Calculated properties

Ni9S8 (Fm-3m, cubic) by r2SCAN meta-GGA (remark: metallic, and in good metals electrons carry most of the heat) -> bulk over shear modulus 2.62, longitudinal sound speed 5.47 km/s, transverse sound speed 2.75 km/s, mean sound speed 3.09 km/s, Debye temperature 375 K, minimum lattice thermal conductivity 1.0 W/(m K)
YMoN3 (C2/c, monoclinic) by r2SCAN shifted to the HSE06 gap -> refractive index at long wavelengths 2.68, electronic permittivity 7.18, refractive index at 589 nm 2.89, birefringence at long wavelengths 0.160, birefringence at 589 nm 0.182, Abbe number 9.7